DFT results

BeZnS2 in P3m1; r2SCAN; electron effective mass m*: 0.47 m_0
TiSn2S4Se2 in P-3m1; rVV10 (remark: doubtful: the gap is so narrow that the bands may be inverted); electron effective mass m*: 0.78 m_0
AgSbF4 in P4/mmm; PBEsol; electron effective mass m*: 0.48 m_0
SnPt3O8 in C2/m; PBEsol; electron effective mass m*: 1.48 m_0
RbKCa2P2 in P4mm; rSCAN; electron effective mass m*: 0.31 m_0
In4Ga2P3Sb3 in Pmm2; HISS; electron effective mass m*: 0.08 m_0
HfAuGa in F-43m; LMBJ; electron effective mass m*: 0.42 m_0
ordered ZnGe0.5Si0.5Sb1.5P0.5 in P1; optB88-vdW (remark: doubtful: the gap is so narrow that the bands may be inverted); electron effective mass m*: 0.14 m_0
K2PtF4 in P4/mmm; r2SCAN (remark: doubtful); electron effective mass m*: 2.18 m_0
B4PAs2Sb in Pmm2; PBEsol; electron effective mass m*: 0.30 m_0
K2Li2SnSe4 in C2/m; SOGGA; electron effective mass m*: 0.16 m_0
CsKScBiTe4 in P2/m; LDA (remark: doubtful); electron effective mass m*: 0.21 m_0